## Pd2CuAu2 (C2/m)
DFT-r2SCAN results
imaginary part of the interband dielectric function at 0.5 eV: 35
imaginary part of the interband dielectric function at 0.75 eV: 30
imaginary part of the interband dielectric function at 1 eV: 28
imaginary part of the interband dielectric function at 1.25 eV: 25
imaginary part of the interband dielectric function at 1.5 eV: 21
imaginary part of the interband dielectric function at 2 eV: 15